First-principles data

At the HSE06+SOC level, electrons in BiMg2InO6 (R3) shows a highest power factor over relaxation time (300 K) of 2.4 ×10¹⁰ W/(m K² s), a highest power factor over relaxation time (600 K) of 6.5 ×10¹⁰ W/(m K² s) and a highest power factor over relaxation time (900 K) of 12 ×10¹⁰ W/(m K² s).

At the r2SCAN+SOC level, conduction electrons in tin(II) tetrafluoroborate (Sn(BF$_4$)$_2$) (C2/m, No. 12) shows a highest power factor over relaxation time (300 K) of 4.6 ×10¹⁰ W/(m K² s), a highest power factor over relaxation time (600 K) of 11 ×10¹⁰ W/(m K² s) and a highest power factor over relaxation time (900 K) of 15 ×10¹⁰ W/(m K² s).

According to r²SCAN, Al$_4$GeS$_7$ (Pmn2$_1$, No. 31) has an elastic constant (C44) of 9.6 GPa, an elastic constant (C55) of 7.4 GPa and an elastic constant (C66) of 16.8 GPa.

According to r²SCAN, Y$_6$MoO$_{12}$ (R-3, No. 148) has an electronic permittivity of 4.46, an ionic permittivity of 23.1, a refractive index of 2.11, a birefringence of 0.057, a reflectance below the gap of 0.128 and an electronic polarisability of 32.7 Å³ per formula unit.